According to r2SCAN, Ba2CaAu [P4mm, no. 99] has a lattice constant a of 3.935 Å and a unit-cell parameter c of 10.73 Å.
At the GW (G0W0@r²SCAN) level, sulfur-site phosphorus (site 1 of 2) in GaSH [P1, no. 1] (1 out of 8) shows a calculated largest gap near E_F of 1.789 eV and a calculated occupied-unoccupied gap of 0.935 eV.